compound & space group & case & theory & remark & net spin on the atom (in its Voronoi cell) [electrons] & net s spin on the atom (in its PAW sphere) [electrons] & net p spin on the atom (in its PAW sphere) [electrons] & net d spin on the atom (in its PAW sphere) [electrons] \\
\hline
diamond cubic Si & Fd$\bar{3}$m & interstitial Os atom (Os$_{i}$), charge +1, spin 1/2, about D2d symmetry, nucleus: Si with 4 Si at 2.33 to 2.36 Å, 4.79 Å from the atom with the most spin, mean of 4 alike & HSE06 & sensitive to the k-mesh & 0.001 & -0.001 & -0.003 & 0.001 \\